ScTiN (scandium titanium nitride) (P4/nmm) by revTPSS -> density ρ 4.34 g/cc, density of states at the Fermi level 0.59 per eV per atom
intermetallic Ba2MgPt2Cu (P-4m2) by PBEsol -> density ρ 8.66 g/cc, formation energy ΔEcp relative to the most competing phases 76 meV/atom, density of states at the Fermi level 0.37 per eV per atom
PrOsSi (P4/nmm) by r2SCAN -> density ρ 9.38 g/cc, formation energy ΔEcp relative to the most competing phases -43 meV/atom, density of states at the Fermi level 0.64 per eV per atom
Rb2Cu5Te5 (rubidium copper telluride) (Cmcm) by r2SCAN -> density ρ 5.71 g/cc, formation energy ΔEcp relative to the most competing phases -6 meV/atom, density of states at the Fermi level 0.20 per eV per atom
Ba10CuB5N12 (P42/mnm) by r2SCAN -> density ρ 4.94 g/cc, formation energy ΔEcp relative to the most competing phases 18 meV/atom, cohesive energy 5.10 eV/atom
Cu5Re2O10 (copper rhenium oxide) (P-1) by r2SCAN -> density ρ 5.37 g/cc, formation energy ΔEcp relative to the most competing phases 72 meV/atom, cohesive energy 4.83 eV/atom, density of states at the Fermi level 0.32 per eV per atom
Gd4NiSi3O13 (P6_3) by r2SCAN -> density ρ 6.47 g/cc, formation energy ΔEcp relative to the most competing phases 28 meV/atom, cohesive energy 6.66 eV/atom
TaNbO5 (tantalum niobium oxide) (Pnma) by r2SCAN -> density ρ 4.71 g/cc, formation energy ΔEcp relative to the most competing phases 42 meV/atom, cohesive energy 7.03 eV/atom
NaNbN2 (sodium niobium nitride) (P2/c) by r2SCAN -> density ρ 4.92 g/cc, formation energy ΔEcp relative to the most competing phases -147 meV/atom, cohesive energy 5.27 eV/atom
intermetallic Zr5Sn3 (P6_3/mcm) by r2SCAN -> density ρ 7.40 g/cc, formation energy ΔEcp relative to the most competing phases -29 meV/atom, cohesive energy 5.41 eV/atom, density of states at the Fermi level 0.49 per eV per atom
BeHgSi2As4 (I-4) by r2SCAN+rVV10 -> density ρ 5.55 g/cc, formation energy ΔEcp relative to the most competing phases 55 meV/atom, cohesive energy 3.45 eV/atom
Sr3ZrF10 (strontium zirconium fluoride) (Cmcm) by r2SCAN -> density ρ 4.67 g/cc, formation energy ΔEcp relative to the most competing phases 2 meV/atom, cohesive energy 5.62 eV/atom